DFT results

Formula & Space group & Functional & Result \\
\hline
YFe2GeSi & I4mm & DFT-r2SCAN & avg. spin mag. moment per Fe (own + induced) 2.56 Bohr magnetons \\
KWF$_{6}$ & P-1, #2 & r2SCAN+U & avg. spin mag. moment per W (own + induced) 1 Bohr magnetons \\
NaMnSi2O6 & C2/c & r2SCAN+U & avg. spin mag. moment per Mn (own + induced) 4 Bohr magnetons \\
C$_{10}$H$_{14}$CoN$_{4}$O$_{8}$ & P-1, #2 & r2SCAN+rVV10 & avg. spin mag. moment per Co (own + induced) 3 Bohr magnetons \\
Ti$_{2}$TaZn$_{6}$ & P6/mmm, #191 & DFT-r2SCAN & avg. spin mag. moment per Ti (own + induced) 0.52 Bohr magnetons \\
Sr2ZrVO6 & P21/c & r2SCAN+U & avg. spin mag. moment per V (own + induced) 1 Bohr magnetons \\
EuRu$_{2}$P$_{2}$ & I4/mmm, #139 & r2SCAN+U & avg. spin mag. moment per Eu (own + induced) 6.99 Bohr magnetons \\
CaMn(PO$_{4}$)$_{2}$ & C2/m, #12 & r2SCAN+U & avg. spin mag. moment per Mn (own + induced) 3 Bohr magnetons \\
CoVAsO$_{6}$ & P-31c, #163 & r2SCAN+U & avg. spin mag. moment per Co (own + induced) 3 Bohr magnetons \\
CrSbS & P2$_{1}$3, #198 & DFT-r2SCAN & avg. spin mag. moment per Cr (own + induced) 3 Bohr magnetons \\
Y$_{2}$Zr$_{2}$GaSb & I4mm, #107 & DFT-r2SCAN & avg. spin mag. moment per Zr (own + induced) 0.89 Bohr magnetons \\
Ca$_{2}$Ag$_{2}$F$_{7}$ & C2/m, #12 & DFT-r2SCAN & avg. spin mag. moment per Ag (own + induced) 0.50 Bohr magnetons \\
Li$_{6}$NiF$_{8}$ & Fm-3m, #225 & r2SCAN+U & avg. spin mag. moment per Ni (own + induced) 2 Bohr magnetons \\
MnCr$_{2}$TiO$_{6}$ & R3, #146 & DFT-r2SCAN & avg. spin mag. moment per Mn (own + induced) 4.86 Bohr magnetons \\
NaLiMoBr6 & P-31c & r2SCAN+U+rVV10 & avg. spin mag. moment per Mo (own + induced) 2 Bohr magnetons \\
Ba$_{3}$CoO$_{5}$ & I4/mcm, #140 & r2SCAN+U & avg. spin mag. moment per Co (own + induced) 5 Bohr magnetons \\
Ag$_{2}$CoScF$_{7}$ & Imma, #74 & r2SCAN+U & avg. spin mag. moment per Co (own + induced) 3 Bohr magnetons \\
AgVF$_{5}$ & C2/c, #15 & r2SCAN+U & avg. spin mag. moment per V (own + induced) 1 Bohr magnetons \\
LuMnPO & Pmc2$_{1}$, #26 & DFT-r2SCAN & avg. spin mag. moment per Mn (own + induced) 5 Bohr magnetons \\
ZnNiCoF$_{6}$ & P-31c, #163 & r2SCAN+U & avg. spin mag. moment per Ni (own + induced) 2 Bohr magnetons; avg. spin mag. moment per Co (own + induced) 3 Bohr magnetons \\
Mg2WMoO6 & P1 & DFT-r2SCAN & avg. spin mag. moment per W (own + induced) 0.84 Bohr magnetons; avg. spin mag. moment per Mo (own + induced) 2.74 Bohr magnetons \\
Cu3Se2 & P-421m & DFT-r2SCAN & avg. spin mag. moment per Se (own + induced) 0.06 Bohr magnetons \\
ZnFeF$_{4}$ & Cmmm, #65 & r2SCAN+U & avg. spin mag. moment per Fe (own + induced) 4 Bohr magnetons \\
BaEuCu$_{2}$Se$_{2}$F$_{2}$ & P4mm, #99 & r2SCAN+U & avg. spin mag. moment per Eu (own + induced) 6.99 Bohr magnetons \\
vanadium(III) fluoride & P2$_{1}$/c, #14 & r2SCAN+U & avg. spin mag. moment per V (own + induced) 2 Bohr magnetons \\
Ba$_{2}$YFeO$_{6}$ & Fm-3m, #225 & r2SCAN+U & avg. spin mag. moment per Fe (own + induced) 3 Bohr magnetons \\
CaCo(PO4)2 & C2/m & DFT-r2SCAN & avg. spin mag. moment per Co (own + induced) 2.99 Bohr magnetons \\
Co$_{2}$PdGa$_{3}$ & P4/mmm, #123 & DFT-r2SCAN & avg. spin mag. moment per Co (own + induced) 0.80 Bohr magnetons \\
Na$_{6}$MnSe$_{4}$ & P6$_{3}$mc, #186 & r2SCAN+rVV10 & avg. spin mag. moment per Mn (own + induced) 5 Bohr magnetons \\
PbCo(SeO3)2 & Pna21 & r2SCAN+U & avg. spin mag. moment per Co (own + induced) 3 Bohr magnetons \\
Li$_{2}$MnP$_{4}$O$_{12}$ & Pnma, #62 & r2SCAN+U & avg. spin mag. moment per Mn (own + induced) 5 Bohr magnetons \\
Zn$_{2}$FeSbO$_{6}$ & P2$_{1}$/m, #11 & DFT-r2SCAN & avg. spin mag. moment per Fe (own + induced) 4.88 Bohr magnetons \\